First-principles data

Task: estimate the PET-OMat-S (machine-learned potential) result for LaNi4Si2 (No. 140).
Answer: c44 6.51 GPa, Poisson's ratio (Hill) 0.408, polycrystalline P-wave velocity 5.014 km s⁻¹, speed of sound (shear waves, polycrystal) 1.974 km s⁻¹ and ΘD (elastic) 275.2 K

Q: What does PBEsol give for Y2ScN3 (No. 164)?
A: The c44 is 136.4 GPa, the Poisson's ratio (Hill) is 0.205, the polycrystalline P-wave velocity is 8.061 km s⁻¹, the speed of sound (shear waves, polycrystal) is 4.911 km s⁻¹ and the ΘD (elastic) is 682.6 K.

Q: What does SevenNet-0 (machine-learned potential) give for lanthanum cobalt manganite (La2CoMnO6) (No. 148)?
A: The c44 is 40.17 GPa, the Poisson's ratio (Hill) is 0.337, the polycrystalline P-wave velocity is 5.242 km s⁻¹, the speed of sound (shear waves, polycrystal) is 2.599 km s⁻¹ and the ΘD (elastic) is 378.6 K.

Task: estimate the PET-OMat-S (machine-learned potential) result for NaGeSb (No. 186).
Answer: c44 9.56 GPa, Poisson's ratio (Hill) 0.269, polycrystalline P-wave velocity 3.372 km s⁻¹, speed of sound (shear waves, polycrystal) 1.895 km s⁻¹ and ΘD (elastic) 205.3 K